a free-standing (001) film of 2 cation layers cut from monoclinic (P21/c) Hf0.5Zr0.5O2, Hf and Zr in alternate planes, with 2 H2O taken up on each face per 27 Å² cell
functional: r2SCAN+rVV10
remark: not checked against measurements; sensitive to the arrangement of H
mean d(M–O_2c) on the higher-E_vac face: 2.04 Å
avg. O Bader charge (bound to 2 cations, higher-E_vac face): -1.28 e
mean d(M–O_3c) on the higher-E_vac face: 2.10 Å
avg. O Bader charge (bound to 3 cations, higher-E_vac face): -1.31 e
mean d(M–O_4c) on the higher-E_vac face: 2.22 Å
avg. O Bader charge (bound to 4 cations, higher-E_vac face): -1.34 e

Pca2_1 HfO2 (001) slab in vacuum (3 cation layers), polarization along c, 1 OH⁻ adsorbed on the positive surface and 1 H⁺ on the negative surface per 26 Å² cell
functional: r2SCAN+rVV10
remark: not checked against measurements
mean cation–O bond length for 2-coordinate O on the positively polarized surface: 2.00 Å
⟨q_Bader⟩ of O_2c at the positive polar surface: -1.29 e
mean cation–O bond length for 4-coordinate O on the positively polarized surface: 2.22 Å
⟨q_Bader⟩ of O_4c at the positive polar surface: -1.35 e
average M–(μ_2-OH) bond length at the P+ surface: 2.22 Å
average Bader charge of OH coordinated to 2 cations on the positively polarized surface: -0.70 e

freestanding (001) film of orthorhombic TiO2 (brookite, space group Pbca) with a thickness of 6 cation layers, 5 adsorbed H2O per face per 50 Å² surface unit cell, indices based on a 9.2 × 5.4 × 5.1 Å unit cell
functional: r2SCAN+rVV10
remark: not checked against measurements; some molecules are loosely bound and turn easily; sensitive to the arrangement of H
mean d(M–O_2c) on the higher-E_vac face: 1.83 Å
avg. O Bader charge (bound to 2 cations, higher-E_vac face): -1.09 e
mean d(M–O_3c) on the higher-E_vac face: 1.96 Å
avg. O Bader charge (bound to 3 cations, higher-E_vac face): -1.18 e
average cation–OH bond length for OH coordinated to 1 cation on the higher-vacuum-level face: 1.93 Å
average OH Bader charge on the termination with the higher vacuum level (species bound to 1 cation): -0.63 e

unsupported 6-cation-layer slab model of the (11-20) surface of α-Ga2O3 (corundum, R-3c), indices based on a 5.0 × 5.0 × 13.4 Å unit cell, bare surfaces
functional: r2SCAN+rVV10
remark: not checked against measurements
average bond length d_avg of surface O coordinated to 2 metal atoms: 1.81 Å
mean Bader charge of 2-coordinate oxygen at the surface: -1.23 e
average bond length d_avg of surface O coordinated to 3 metal atoms: 1.97 Å
mean Bader charge of 3-coordinate oxygen at the surface: -1.26 e
average bond length d_avg of surface O coordinated to 4 metal atoms: 2.05 Å
mean Bader charge of 4-coordinate oxygen at the surface: -1.30 e

Pca2_1 ZrO2 (001) slab in vacuum (6 cation layers), biaxially strained by -1.5%, positive and negative faces capped with OH⁻ and H⁺ respectively, 1 of each per 26 Å² cell, polar axis [001]
functional: r2SCAN+rVV10
remark: not checked against measurements
⟨d_M–O⟩ for μ_2-O at the negative polar surface: 2.01 Å
avg. O Bader charge (bound to 2 cations, negative polar face): -1.24 e
⟨d_M–O⟩ for μ_3-O at the negative polar surface: 2.16 Å
avg. O Bader charge (bound to 3 cations, negative polar face): -1.35 e
mean bond distance to the cations for 2-coordinate OH on the negatively polarised face: 2.19 Å
mean q_Bader of OH bound to 2 cations (P− surface): -0.69 e